According to HSE06 on r2SCAN geometries, an O atom (bonded to 1 In, 1 Ga and 1 Zn at 1.84 to 2.09 Å) in non-crystalline InGaZnO$_4$ formed by cooling at 270 kelvin per picosecond (defect-free, quenched sample 1) (remark: such values missed their lab check; a learned potential made the glass) has a ¹⁷O NMR quadrupolar coupling parameter C_Q of -5.97 MHz.